Sb on the Se site (Sb(Se)) (site 2 of 3) in trigonal W₂SSe₃ in P3m1 (1 in 12) was studied in PET-OMat-S (machine-learned potential) (remark: doubtful: it includes the strain energy of another functional's geometry), where its ΔE_sub equals 1.6 eV.
MgCdCl4 in C2/m was studied in PBE+D3(BJ), where its B_0 equals 23 GPa.
Within GGA-PBE, C substituting for N (site 3 of 3) in Al5GaN6 in P31m (16.7% C) is found to have a cell spin magnetic moment of 0.999 Bohr magnetons and a largest single-site spin moment (m_max) of 0.178 Bohr magnetons.
Within r²SCAN, orthorhombic Ta₃B₄ in Immm (remark: doubtful: it includes the strain energy of another functional's geometry) is found to have a formation energy from the elements of -0.8 eV atom⁻¹.